First-principles data

NiFe3O5F (P2) | r2SCAN+U | formation energy per atom -1.72 eV per atom
PdTa2O6 (Immm) | r2SCAN+rVV10 | formation energy per atom -2.49 eV per atom
L12 MnNi3 (Pm-3m) | r2SCAN meta-GGA | formation energy per atom -0.20 eV per atom
Sc2TiN3 (I4/mmm) | PBEsol+DMFT at 600 K with a fixed double counting | percentage of magnetic-ion-derived states at the poorer edge of the DMFT gap Eg, reported as 0 if Eg is zero or set by a wide band 0.00 %
Ca3Al2As4 (C2/c) | diffusion Monte Carlo on cohesion (with LDA's fixed nodes, against r2SCAN+rVV10) | ΔE_coh (DMC − DFT) -0.32 eV per atom
CuCoO(AsO4) (C2/m) | r2SCAN+U+rVV10 | formation energy per atom -1.12 eV per atom
Mg4Co4MnAl4Ge3O24 (R-3) | r2SCAN meta-GGA | maximum on-site magnetic moment 2.58 μ_B | μ_0M_s 0.00 T | energy of the lowest non-ferromagnetic order relative to the ferromagnetic state -28 meV per magnetic atom
Cd17Br32 (R-3) | HSE06 hybrid DFT | calculated minimum direct band gap 1.05 eV
MgMn3CoNi3 (Pmmm) | r2SCAN meta-GGA | modulus of rigidity 94 GPa | elastic modulus 233 GPa
BaFe4O4(AsO4)2 (R3m) | r2SCAN+U | maximum on-site magnetic moment 3.89 μ_B | μ_0M_s 0.00 T | energy of the lowest non-ferromagnetic order relative to the ferromagnetic state -165 meV per magnetic atom
NiCoSe4 (P21/c) | DFT (PBEsol) | calculated bandgap energy 0.00 eV
MoMn2Co3B3 (Pmma), (211) slab | r2SCAN meta-GGA | E_surf 2.95 J/m^2
CaMg3Nb5 (I4mm) | r2SCAN meta-GGA | formation energy per atom 0.09 eV per atom
Ca2TiVN4 (P4mm) | r2SCAN meta-GGA | calculated minimum direct band gap 0.59 eV
cubic Ca2Si | diffusion Monte Carlo on cohesion (with LDA's fixed nodes) | DMC atomization energy per atom 3.25 eV per atom
KBe16Sb5O28 (Cmm2) | r2SCAN meta-GGA | formation energy per atom -2.46 eV per atom
Cd4AlPTe4 (I-4) | r2SCAN+rVV10 | average volume per atom 31.6 Å³ per atom
MgTa2N4 (Cc) | B3LYP | average volume per atom 12.6 Å³ per atom
Cu4(SO4)Te (P-1) | r2SCAN+rVV10 | net spin moment 0.00 μB per atom
ScMn5 (Amm2) | r2SCAN meta-GGA | formation energy per atom -0.02 eV per atom
LaO(O2) (Cmcm) | r2SCAN meta-GGA (remark: the magnetic order is undecided) | maximum on-site magnetic moment 0.33 μ_B | μ_0M_s 0.00 T | energy of the lowest non-ferromagnetic order relative to the ferromagnetic state -1 meV per magnetic atom
Cs8AuTl3In5Ga3 (P63) | r2SCAN+rVV10 | incompressibility 14 GPa
RbLi5Ca3B21F6 (P4/mmm) | r2SCAN+rVV10 | net spin moment 0.00 μB per atom
AuTaO4 (C2/c) | r2SCAN meta-GGA | calculated bandgap energy 2.57 eV
Ti5Mn3Co2 (R-3m) | r2SCAN meta-GGA | average volume per atom 12.9 Å³ per atom
Bi2O3 (Pnma) | r2SCAN meta-GGA | electronic dielectric permittivity εel (r2SCAN meta-GGA) 7.62
Sr7Sc2Hf4V2As2O17 (I4/mmm) | r2SCAN meta-GGA | net spin moment 0.00 μB per atom
TiFeAl (Cmcm), (011) slab | DFT (PBEsol) | E_surf 2.15 J/m^2
Hf4MnSb2 (I4/mcm) | r2SCAN meta-GGA | modulus of rigidity 54 GPa | elastic modulus 135 GPa
Cu2IrWRe2S8 (I-42m) | r2SCAN meta-GGA | formation energy per atom -0.56 eV per atom
CuCoAuSe3 (P4/nmm) | r2SCAN+rVV10 | D_calc 7.35 g/cm³ | formation energy with respect to competing phases 255 meV/atom | cohesive energy 3.52 eV per atom | density of states at the Fermi energy 0.55 per eV per atom
La3Mn2N6 (I4/mmm) | r2SCAN with spin-orbit coupling in second variation | r2SCAN m_orb at the site with the largest local moment -0.010 μ_B